Calculated properties

α-cristobalite SiO2(101) with 4.9 single silanols per nm², reaction O-BF2* + H2O → O-BF(OH)* + HF (co-reactant's ligand exchange; following O-H* + BF3 → O-BF2* + HF; the grafted B is bonded to one O of the surface), 1.63 nm² cell
functional: HSE06-D3(BJ)//r²SCAN+rVV10 with a CCSD(T) cluster correction
remark: not checked against measurements
E_ads before reaction (negative = bound): -0.86 eV
ΔE from infinitely separated reactants to infinitely separated products: 0.04 eV
ΔE (separated reactants → adsorbed products, before desorption): -0.38 eV
energy change on desorption of the product molecule (adsorbed → gas): 0.42 eV

amorphous Al2O3 surface with an F coverage of 7.2 nm⁻², ligand transfer F* + SiCl(CH3)3 → Cl* + SiF(CH3)3, which hands Cl to a top Al atom (originally bonded to 2 O and 2 F), 1.11 nm² surface cell
functional: rev-vdW-DF2//r²SCAN+rVV10
remark: not checked against measurements; one patch of a glass that a learned potential made; the surface is metastable, as it has a lower form
reactant adsorption energy before reaction (negative means binding): -0.78 eV
ΔEr from isolated reactants to desorbed products: -0.12 eV
reaction energy before product desorption, relative to the separated reactants: -0.46 eV
energy of the desorbed gaseous product relative to its adsorbed state: 0.35 eV

adsorbate-free Si(111) 2×2 reconstruction with adatoms and rest atoms, etch step CH3F(g) → CH3 (on 1 Si) + F (on 1 Si) (CH3F breaking its C-F bond), 1.54 nm² surface cell
functional: RPBE//r²SCAN+rVV10
remark: not checked against measurements
reactant adsorption energy before reaction (negative means binding): 0.09 eV
energy change from the separated reactants to the product: -3.25 eV

slab of Ge(100)-(2×1) with one SH and one H bonded to every dimer, SH lining one side of the row and H the other, etch step (*Ge)2(*GeH)Ge(SH) + HBr(g) → (*Ge)2(*GeH)GeBr + H2S(g) (HBr replacing SH), Ge with initial-state bonds to S at 2.27 Å and to Ge at 2.45, 2.46 and 2.51 Å, 2.27 Å bond cleaving, in a 1.28 nm² cell
functional: HSE06-D3(BJ)//r²SCAN+rVV10 with a CCSD(T) cluster correction
remark: not checked against measurements
E_ads of the reactant (negative if bound): -0.30 eV
relative energy of the separated products (separated reactants = 0): -0.37 eV
energy of the adsorbed products relative to the separated reactants: -0.60 eV
energy required to desorb the volatile reaction product: 0.23 eV

a-Si3N4 with coverages of 4.3 nm⁻² for F and 4.3 nm⁻² for NH, etch step (*N)2(*NH)SiF + HF(g) → (*N)2SiF2···*NH2 (HF adding across the Si-N back bond (to *NH)), reacting Si with initial Si–F 1.59 Å and Si–N 1.69, 1.80 and 1.84 Å, 1.16 nm² supercell
functional: r²SCAN+rVV10
remark: not checked against measurements; one patch of a glass that a learned potential made; one site of one small amorphous model; the surface is metastable, as it has a lower form
E_ads of the reactant (negative if bound): -0.50 eV

Si0.5Ge0.5(100)-(2×1), with one Cl on each dimer atom, etch step H(g) → H (on its neighbour Si), with the surface's Si-Si parted (the first reaction of H• near the Si-Si back bond of (*Ge)(*GeCl)(*Si)SiCl), 1.22 nm² cell
functional: rev-vdW-DF2//r²SCAN+rVV10
remark: not checked against measurements; one random arrangement of the alloy
reactant adsorption energy before reaction (negative means binding): -0.07 eV
energy change from the separated reactants to the product: -1.12 eV

H-terminated 4H-SiC(0001) (one H per surface Si atom), etch step (*C)3Si• + IF5(g) → (*C)3SiF + IF4(g) (the dangling bond taking F from IF5), 0.98 nm² surface cell
functional: RPBE//r²SCAN+rVV10
remark: not checked against measurements; on the hexagonally stacked one of this polytype's two terraces
E_ads of the reactant (negative if bound): 0.07 eV
relative energy of the separated products (separated reactants = 0): -2.63 eV
energy of the adsorbed products relative to the separated reactants: -2.61 eV
energy required to desorb the volatile reaction product: -0.02 eV

hydroxylated monoclinic HfO2(-111), with 2.3 terminal OH and 2.3 bridging OH per nm², reaction O-H* + Mn(iPr-amd)2 → O-Mn(iPr-amd)* + HiPr-amd (first ligand exchange; iPr-amd = N,N'-diisopropylacetamidinato), 1.31 nm² cell
functional: r²SCAN+rVV10
remark: not checked against measurements
reactant adsorption energy (negative if bound): -2.06 eV
reaction energy after desorption of the gaseous product, relative to the separated reactants: -1.16 eV
energy of reaction from isolated reactants to isolated products, at the best site identified: -1.30 eV
reaction energy ΔE, separated reactants → adsorbed products (before desorption): -2.05 eV
energy needed to release the adsorbed product into the gas phase: 0.89 eV

hydroxylated w-ZnO(10-10) (3.0 terminal OH, 3.0 bridging OH and 3.0 H2O per nm²), reaction O-H* + AlMe3 → O-AlMe2* + CH4 (first ligand exchange), 1.34 nm² surface cell
functional: r²SCAN+rVV10
remark: not checked against measurements
reactant adsorption energy (negative if bound): -1.61 eV
reaction energy after desorption of the gaseous product, relative to the separated reactants: -3.12 eV
reaction energy ΔE, separated reactants → adsorbed products (before desorption): -3.36 eV
energy needed to release the adsorbed product into the gas phase: 0.24 eV

amorphous AlOF, ligand transfer F* + HI → I* + HF, which hands I to a top Al atom (originally bonded to 4 F and 2 O), 1.39 nm² cell
functional: RPBE//r²SCAN+rVV10
remark: not checked against measurements; one site of one small amorphous model; the starting site has a lower form
reactant adsorption energy before reaction (negative means binding): -0.06 eV
ΔEr from isolated reactants to desorbed products: 0.68 eV
reaction energy before product desorption, relative to the separated reactants: 0.98 eV
energy of the desorbed gaseous product relative to its adsorbed state: -0.30 eV